Computed values

monoclinic LaP5 (P21/m, #11); LDA; depth of absorption at 30.4 nm by TDDFT: 92.9 nm; depth of absorption at 58.4 nm by TDDFT: 17.5 nm; reflectance at 30.4 nm by TDDFT: 0.44 %; reflectance at 58.4 nm by TDDFT: 6.8 %; depth of absorption at 30.4 nm over that at 58.4 nm: 5.3
trigonal Ir2Pt (P-3m1, #164); r2SCAN; depth of absorption at 30.4 nm by TDDFT: 13.0 nm; depth of absorption at 58.4 nm by TDDFT: 3.6 nm; reflectance at 30.4 nm by TDDFT: 2.62 %; reflectance at 58.4 nm by TDDFT: 27.1 %
cubic VRu3C (Pm-3m, #221); r2SCAN; depth of absorption at 30.4 nm by TDDFT: 17.9 nm; depth of absorption at 58.4 nm by TDDFT: 5.1 nm; reflectance at 30.4 nm by TDDFT: 0.68 %; reflectance at 58.4 nm by TDDFT: 30.6 %
BeB2C2 (Pmm2); LDA; depth of absorption at 30.4 nm by TDDFT: 42.9 nm; depth of absorption at 58.4 nm by TDDFT: 7.6 nm; reflectance at 30.4 nm by TDDFT: 1.09 %; reflectance at 58.4 nm by TDDFT: 26.8 %
orthorhombic ThMoB4 (Cmmm, #65); LDA; depth of absorption at 30.4 nm by TDDFT: 20.3 nm; depth of absorption at 58.4 nm by TDDFT: 8.5 nm; reflectance at 30.4 nm by TDDFT: 1.36 %; reflectance at 58.4 nm by TDDFT: 15.2 %
orthorhombic NbRhB (Pnma, #62); LDA; depth of absorption at 30.4 nm by TDDFT: 7.7 nm; depth of absorption at 58.4 nm by TDDFT: 6.3 nm; reflectance at 30.4 nm by TDDFT: 4.24 %; reflectance at 58.4 nm by TDDFT: 24.9 %
cubic Cs2CrCl6 (Fm-3m, #225); LDA; depth of absorption at 30.4 nm by TDDFT: 151.2 nm; depth of absorption at 58.4 nm by TDDFT: 9.3 nm; reflectance at 30.4 nm by TDDFT: 0.39 %; reflectance at 58.4 nm by TDDFT: 12.9 %; depth of absorption at 30.4 nm over that at 58.4 nm: 16.2
orthorhombic ScMnB4 (Cmmm, #65); LDA; depth of absorption at 30.4 nm by TDDFT: 11.2 nm; depth of absorption at 58.4 nm by TDDFT: 8.4 nm; reflectance at 30.4 nm by TDDFT: 2.81 %; reflectance at 58.4 nm by TDDFT: 28.2 %
triclinic BaP8 (P-1, #2); LDA; depth of absorption at 30.4 nm by TDDFT: 169.5 nm; depth of absorption at 58.4 nm by TDDFT: 18.8 nm; reflectance at 30.4 nm by TDDFT: 0.29 %; reflectance at 58.4 nm by TDDFT: 9.2 %; depth of absorption at 30.4 nm over that at 58.4 nm: 9.0
cubic PtBe4Al (F-43m, #216); r2SCAN; depth of absorption at 30.4 nm by TDDFT: 28.4 nm; depth of absorption at 58.4 nm by TDDFT: 14.9 nm; reflectance at 30.4 nm by TDDFT: 0.46 %; reflectance at 58.4 nm by TDDFT: 20.6 %
hexagonal LiMo2B6 (P6/mmm, #191); r2SCAN; depth of absorption at 30.4 nm by TDDFT: 15.8 nm; depth of absorption at 58.4 nm by TDDFT: 7.2 nm; reflectance at 30.4 nm by TDDFT: 1.06 %; reflectance at 58.4 nm by TDDFT: 36.0 %
cubic Cs2LiInCl6 (Fm-3m, #225); LDA; depth of absorption at 30.4 nm by TDDFT: 84.3 nm; depth of absorption at 58.4 nm by TDDFT: 10.6 nm; reflectance at 30.4 nm by TDDFT: 0.33 %; reflectance at 58.4 nm by TDDFT: 12.3 %; depth of absorption at 30.4 nm over that at 58.4 nm: 8.0
TcPtB (R-3m); LDA; depth of absorption at 30.4 nm by TDDFT: 11.0 nm; depth of absorption at 58.4 nm by TDDFT: 4.5 nm; reflectance at 30.4 nm by TDDFT: 1.56 %; reflectance at 58.4 nm by TDDFT: 32.9 %
cubic LiRaBr3 (Pm-3m, #221); r2SCAN; depth of absorption at 30.4 nm by TDDFT: 78.0 nm; depth of absorption at 58.4 nm by TDDFT: 9.6 nm; reflectance at 30.4 nm by TDDFT: 0.40 %; reflectance at 58.4 nm by TDDFT: 13.0 %; depth of absorption at 30.4 nm over that at 58.4 nm: 8.2
hexagonal VMoC2 (P63/mmc, #194); LDA; depth of absorption at 30.4 nm by TDDFT: 11.5 nm; depth of absorption at 58.4 nm by TDDFT: 5.4 nm; reflectance at 30.4 nm by TDDFT: 1.14 %; reflectance at 58.4 nm by TDDFT: 27.4 %
cubic Rb3AlCl6 (Fm-3m, #225); LDA; depth of absorption at 30.4 nm by TDDFT: 90.5 nm; depth of absorption at 58.4 nm by TDDFT: 10.2 nm; reflectance at 30.4 nm by TDDFT: 0.45 %; reflectance at 58.4 nm by TDDFT: 7.7 %; depth of absorption at 30.4 nm over that at 58.4 nm: 8.9
monoclinic Re3BeAlSi4 (Cm, #8); LDA; depth of absorption at 30.4 nm by TDDFT: 70.2 nm; depth of absorption at 58.4 nm by TDDFT: 11.4 nm; reflectance at 30.4 nm by TDDFT: 0.34 %; reflectance at 58.4 nm by TDDFT: 42.9 %
Cs2MoBr6 (I4/mmm); LDA; depth of absorption at 30.4 nm by TDDFT: 51.7 nm; depth of absorption at 58.4 nm by TDDFT: 14.8 nm; reflectance at 30.4 nm by TDDFT: 0.34 %; reflectance at 58.4 nm by TDDFT: 7.0 %; depth of absorption at 30.4 nm over that at 58.4 nm: 3.5
rhombohedral SrAl2Sb2O7 (R32, #155); r2SCAN; depth of absorption at 30.4 nm by TDDFT: 28.5 nm; depth of absorption at 58.4 nm by TDDFT: 12.8 nm; reflectance at 30.4 nm by TDDFT: 0.48 %; reflectance at 58.4 nm by TDDFT: 4.9 %
WTc3AlB4 (Imm2); LDA; depth of absorption at 30.4 nm by TDDFT: 16.9 nm; depth of absorption at 58.4 nm by TDDFT: 6.4 nm; reflectance at 30.4 nm by TDDFT: 0.54 %; reflectance at 58.4 nm by TDDFT: 32.7 %
normal spinel MgAl2O4; r2SCAN; depth of absorption at 30.4 nm by TDDFT: 27.2 nm; depth of absorption at 58.4 nm by TDDFT: 5.8 nm; reflectance at 30.4 nm by TDDFT: 0.94 %; reflectance at 58.4 nm by TDDFT: 23.7 %
K2MnCl6 (Fm-3m); LDA; depth of absorption at 30.4 nm by TDDFT: 79.0 nm; depth of absorption at 58.4 nm by TDDFT: 9.5 nm; reflectance at 30.4 nm by TDDFT: 0.53 %; reflectance at 58.4 nm by TDDFT: 8.7 %; depth of absorption at 30.4 nm over that at 58.4 nm: 8.3
LiAlCl4 (Pc); LDA; depth of absorption at 30.4 nm by TDDFT: 479.0 nm; depth of absorption at 58.4 nm by TDDFT: 13.8 nm; reflectance at 30.4 nm by TDDFT: 0.24 %; reflectance at 58.4 nm by TDDFT: 6.8 %; depth of absorption at 30.4 nm over that at 58.4 nm: 34.8
GeSiS4 (I-4); LDA; depth of absorption at 30.4 nm by TDDFT: 198.0 nm; depth of absorption at 58.4 nm by TDDFT: 21.7 nm; reflectance at 30.4 nm by TDDFT: 0.21 %; reflectance at 58.4 nm by TDDFT: 8.9 %; depth of absorption at 30.4 nm over that at 58.4 nm: 9.1
rhombohedral NpB2C (R-3m, #166); LDA; depth of absorption at 30.4 nm by TDDFT: 20.0 nm; depth of absorption at 58.4 nm by TDDFT: 9.6 nm; reflectance at 30.4 nm by TDDFT: 2.11 %; reflectance at 58.4 nm by TDDFT: 9.6 %
ReOsB4 (Pmma); LDA; depth of absorption at 30.4 nm by TDDFT: 32.5 nm; depth of absorption at 58.4 nm by TDDFT: 5.4 nm; reflectance at 30.4 nm by TDDFT: 1.23 %; reflectance at 58.4 nm by TDDFT: 40.9 %
Rb5TlS4 (P-42m); LDA; depth of absorption at 30.4 nm by TDDFT: 52.4 nm; depth of absorption at 58.4 nm by TDDFT: 13.0 nm; reflectance at 30.4 nm by TDDFT: 0.28 %; reflectance at 58.4 nm by TDDFT: 4.1 %; depth of absorption at 30.4 nm over that at 58.4 nm: 4.0
MoRe2B4C (P3m1); LDA; depth of absorption at 30.4 nm by TDDFT: 19.9 nm; depth of absorption at 58.4 nm by TDDFT: 5.3 nm; reflectance at 30.4 nm by TDDFT: 0.89 %; reflectance at 58.4 nm by TDDFT: 44.1 %
tetragonal La2EuAl2O7 (I4/mmm, #139); LDA; depth of absorption at 30.4 nm by TDDFT: 19.8 nm; depth of absorption at 58.4 nm by TDDFT: 8.1 nm; reflectance at 30.4 nm by TDDFT: 1.96 %; reflectance at 58.4 nm by TDDFT: 7.3 %
orthorhombic MoReB2 (Amm2, #38); LDA; depth of absorption at 30.4 nm by TDDFT: 15.3 nm; depth of absorption at 58.4 nm by TDDFT: 5.2 nm; reflectance at 30.4 nm by TDDFT: 1.01 %; reflectance at 58.4 nm by TDDFT: 37.4 %
monoclinic AlWO4 (C2/m, #12); LDA; depth of absorption at 30.4 nm by TDDFT: 19.2 nm; depth of absorption at 58.4 nm by TDDFT: 5.9 nm; reflectance at 30.4 nm by TDDFT: 0.63 %; reflectance at 58.4 nm by TDDFT: 17.5 %
Re8RuAl2Si3 (P4mm); r2SCAN; depth of absorption at 30.4 nm by TDDFT: 37.4 nm; reflectance at 58.4 nm by TDDFT: 37.6 %